Pb2Sn3HgSe6 (Cm) | r2SCAN meta-GGA (remark: doubtful) | hole mass (harmonic mean over directions) 0.340 m_e
AlGeP (R3m) | GGA-PBEsol | hole mass (harmonic mean over directions) 0.169 m_e | shear modulus (Hill average) 46.33 GPa | Young's modulus (Hill average) 116.4 GPa | elastic constant C11 148.5 GPa | elastic constant C12 51.49 GPa
BeZnS2 (P-4m2) | DFT-LDA | hole mass (harmonic mean over directions) 0.421 m_e
MgZn5S2Se2Te2 (C2) | GGA-PBEsol | hole mass (harmonic mean over directions) 0.270 m_e | shear modulus (Hill average) 25.28 GPa | Young's modulus (Hill average) 66.44 GPa | highest zone-centre vibration of the computed cell 327.7 cm⁻¹ | energy of mixing from Mg3SSeTe and Zn3SSeTe in the Imm2 structure -7.573 meV/atom | Poisson's ratio (Hill average) 0.314
NaKZnS2 (P3m1) | HSE06 hybrid DFT (remark: doubtful) | hole mass (harmonic mean over directions) 1.907 m_e
InGa2AlSb3As (P1) | HISS | hole mass (harmonic mean over directions) 0.149 m_e | shear modulus (Hill average) 37.05 GPa | Young's modulus (Hill average) 92.35 GPa | highest zone-centre vibration of the computed cell 334.1 cm⁻¹ | energy of mixing from In3AlSb3As and Ga3AlSb3As in the Cm structure 6.486 meV/atom | Poisson's ratio (Hill average) 0.246
Ca3Al2Se6 (R3) | rSCAN | hole mass (harmonic mean over directions) 2.965 m_e
Li2SrTiO4 (I-42m) | BEEF-vdW | hole mass (harmonic mean over directions) 3.438 m_e | shear modulus (Hill average) 36.00 GPa | Young's modulus (Hill average) 93.12 GPa | elastic constant C11 160.7 GPa | elastic constant C12 58.36 GPa
BaCd2O3 (P-3m1) | LAK (remark: doubtful) | hole mass (harmonic mean over directions) 1.140 m_e
Cd6Te5Se (Cm) | r2SCAN meta-GGA | hole mass (harmonic mean over directions) 0.235 m_e | highest zone-centre vibration of the computed cell 172.9 cm⁻¹ | energy of mixing from CdSe and CdTe in the R3m structure 8.348 meV/atom
HfTi2Fe3Al6 (Imm2) | HSE06 hybrid DFT (remark: doubtful) | hole mass (harmonic mean over directions) 0.546 m_e
KFe2IO6 (R3) | GGA-PBEsol (remark: doubtful) | hole mass (harmonic mean over directions) 2.078 m_e
SrZn2P2 (P-3m1) | GGA-PBEsol | hole mass (harmonic mean over directions) 0.208 m_e
Cd2HgSeTe2 (P3m1) | r2SCAN meta-GGA (remark: doubtful: the gap is so narrow that the bands may be inverted) | hole mass (harmonic mean over directions) 0.089 m_e
Zn3CdSTe3 (Cm) | PBEsol+D3 | hole mass (harmonic mean over directions) 0.239 m_e | energy of mixing from Zn4STe3 and Cd4STe3 in the I-42m structure 2.384 meV/atom
W5S6Se4 (Cm) | rVV10 | hole mass (harmonic mean over directions) 0.767 m_e
BaCaOTe (P6_3mc) | r2SCAN meta-GGA | hole mass (harmonic mean over directions) 0.940 m_e
Ba3Lu2O6 (I4/mmm) | r2SCAN meta-GGA | hole mass (harmonic mean over directions) 1.550 m_e
Cd2HgZnSTe3 (Amm2) | HSE06 hybrid DFT | hole mass (harmonic mean over directions) 0.184 m_e | energy of mixing from Cd3ZnSTe3 and Hg3ZnSTe3 in the Amm2 structure -9.283 meV/atom
In2Al3As4Sb (R3m) | LAK | hole mass (harmonic mean over directions) 0.240 m_e
scandium orthotantalate (I4_1/a) | r2SCAN+D3(BJ)-ATM | hole mass (harmonic mean over directions) 1.742 m_e
PbB2HfS6 (R-3) | GGA-PBEsol | hole mass (harmonic mean over directions) 0.573 m_e | shear modulus (Hill average) 22.44 GPa | Young's modulus (Hill average) 59.71 GPa | elastic constant C11 119.0 GPa | elastic constant C12 52.38 GPa
Rb2MgCl2Br2 (I4/mmm) | LDA+U | hole mass (harmonic mean over directions) 1.813 m_e
NaBrF2 (P6_3/mmc) | rSCAN | hole mass (harmonic mean over directions) 1.262 m_e
Sc3InY2N6 (P3m1) | r2SCAN+SOC | hole mass (harmonic mean over directions) 0.612 m_e
BaAgBiSe3 (P21/m) | r2SCAN meta-GGA (remark: doubtful) | hole mass (harmonic mean over directions) 0.968 m_e
Na2Li2SnO4 (C2/m) | PBEsol+D3(BJ) (remark: doubtful) | hole mass (harmonic mean over directions) 1.560 m_e
cadmium metastannate (Cmcm) | r2SCAN meta-GGA | hole mass (harmonic mean over directions) 2.792 m_e
B7N5P2 (I-4m2) | GFN1-xTB (tight binding) (remark: doubtful) | hole mass (harmonic mean over directions) 0.528 m_e
GePtO4 (I4_1md) | DFT-LDA | hole mass (harmonic mean over directions) 1.761 m_e
Ba2AuO2F (R-3m) | DFT-LDA (remark: doubtful) | hole mass (harmonic mean over directions) 3.672 m_e
LiCd2GaS4 (I-42m) | PBEsol+D3 | hole mass (harmonic mean over directions) 0.461 m_e